According to PBE0, Ba17Ca9MnO27 [P3m1] (remark: the magnetic order is undecided) has a net moment of 0.1 μB/atom. According to r2SCAN+rVV10, Tm2(CN2)3 [C2/m] (remark: 4f moments left out) has a net moment of 0.0 μB/atom. According to HSEsol, Mg12Cd4Te15S [R3m] has a net moment of 0.0 μB/atom. At the DFT-r2SCAN level, La5Si3 [P63/mcm] shows a net moment of 0.3 μB/atom. At the DFT-r2SCAN level, clinopyroxene CaCoGe2O6 shows a net moment of 0.0 μB/atom. According to DFT-r2SCAN, Pb5Sb3O12F [P63/m] has a net moment of 0.0 μB/atom. At the HSE06+D3 level, PbHfS3 [Pnma] shows a net moment of 0.0 μB/atom. At the DFT-HSE06 level, stannite Cu2MgSnS4 shows a net moment of 0.0 μB/atom. At the DFT-r2SCAN level, zircon-type PbThV2O8 [I-4m2] shows a net moment of 0.0 μB/atom. At the DFT-r2SCAN level, AcNi2 [P6/mmm] shows a net moment of 0.0 μB/atom. At the r2SCAN+U+rVV10 level, AlCrO3 [P21/m] shows a net moment of 0.0 μB/atom. At the DFT-r2SCAN level, InAlTe3 [Cc] shows a net moment of 0.0 μB/atom. According to DFT-r2SCAN, Y2MnCo2 [Immm] has a net moment of 0.0 μB/atom. At the r2SCAN+rVV10 level, Mg2Ga2Se3S2 [P-3m1] shows a net moment of 0.0 μB/atom. At the DFT-r2SCAN level, RaPd6Ga4 [P-6m2] shows a net moment of 0.0 μB/atom. At the DFT-PBEsol level, VCr2AlB4 [Pmmm] shows a net moment of 0.0 μB/atom. At the r2SCAN+rVV10 level, Ti7WN8 [Fm-3m] shows a net moment of 0.0 μB/atom. At the DFT-r2SCAN level, MgHgO2 [R-3m] shows a net moment of 0.0 μB/atom. According to DFT-r2SCAN, TiVSiC [P-3m1] has a net moment of 0.0 μB/atom. According to DFT-r2SCAN, Sr3PbO4 [Pmn21] has a net moment of 0.0 μB/atom. According to HSE06+D3, Ag2CdSiTe3Se [Cm] has a net moment of 0.0 μB/atom. At the DFT-r2SCAN level, RbLiSe2O7 [P-1] shows a net moment of 0.0 μB/atom. At the DFT-r2SCAN level, PtGeS [Pca21] shows a net moment of 0.0 μB/atom. At the DFT-r2SCAN level, La2Ti2O7 [P21] shows a net moment of 0.0 μB/atom. According to r2SCAN+rVV10, BiIn2Te3 [P-3m1] has a net moment of 0.0 μB/atom. According to DFT-r2SCAN, MnCo8 [I4/mmm] has a net moment of 2.0 μB/atom. According to r2SCAN+U, LiCa3Co16O32 [P1] (remark: the magnetic order is undecided) has a net moment of 0.0 μB/atom. According to DFT-r2SCAN, Ba12CoRu3O28 [P1] has a net moment of 0.1 μB/atom. At the DFT-r2SCAN level, LiCu6Au12 [R-3] shows a net moment of 0.0 μB/atom. At the DFT-r2SCAN level, FeGaAl [I4mm] shows a net moment of 0.0 μB/atom. According to r2SCAN+rVV10, ZnMn3Te4 [P-43m] has a net moment of 0.0 μB/atom. At the DFT-r2SCAN level, MgRuO4 [Cmcm] shows a net moment of 0.0 μB/atom.